Simulation summary

rVV10 gives Hf2ZrS3Se3 (P3m1) (at 2 GPa) a theoretical direct band gap of 0.877 eV.

SCAN+rVV10 gives Sn3SiO8 (Immm) a theoretical direct band gap of 2.197 eV.

mBEEF predicts that SrAg2P4 (No. 139) (on the lattice of SrPd2P4) has a density of states within about 0.2 eV of the Fermi energy of 0.333 states/eV per atom.

BEEF-vdW gives Ta4NiCo (I422) an atomic volume of 15.7 Å^3/atom.

r2SCAN+rVV10 predicts that Mg3Zn3S2Te4 (P1) (remark: doubtful) has a reciprocal of the direction-averaged inverse hole effective mass of 0.636 m_e.

HSE predicts that Ag8CuNi (Cmmm) has an atomic volume of 16.4 Å^3/atom.

r²SCAN gives enargite-type Cu3PS4 (-1.5% biaxial strain in the (010) plane, other dimensions held) a static relative permittivity of 9.8.

GGA-PBEsol gives Nb2Pb (I4/mmm) a min. optical phonon freq. at Γ (imag. as negative) of 136.9 1/cm.

HSEsol predicts that CrCuTe4 (No. 10) (+3% biaxial strain in the (100) plane, other dimensions held) has a theoretical Eg of 0.00 eV.

HSE gives V3Cr5 (No. 123) a min. optical phonon freq. at Γ (imag. as negative) of 31.48 1/cm.

r²SCAN gives B2NP (No. 115) (-1% biaxial strain in the (001) plane) an elastic strain energy of 3.001 meV atom⁻¹ and a mean biaxial stress (tension positive) of -5.314 GPa.

SCAN+rVV10 gives Cd3PbS3Te (No. 156) a conduction-band effective mass of 0.24 m_e.

HSE gives Ga3AlPN3 (Pm) a theoretical direct band gap of 0.746 eV.

SevenNet-0 (machine-learned potential) predicts that ordered Sr2Si0.5Ge0.5O4 (No. 22) has a θD from the mean sound velocity of 352.3 K.

GGA-PBEsol gives Ti3AuN (No. 221) (+3% biaxial strain in the (001) plane) a density of states within about 0.2 eV of the Fermi energy of 0.881 states/eV per atom, a spin polarization around the Fermi energy of 18.74 %, a highest spin magnetic moment among all atomic sites of 0.201 μ_B, an elastic strain energy of 24.58 meV atom⁻¹ and a mean biaxial stress (tension positive) of 9.771 GPa.

HSE12 gives CsOsF6 (No. 166) a highest spin magnetic moment among all atomic sites of 1.749 μ_B.